First-principles data

PtGa3(NO2)4(NO3)16 in C2, (20-1) surface by r2SCAN+rVV10 → surface energy 0.19 J/m²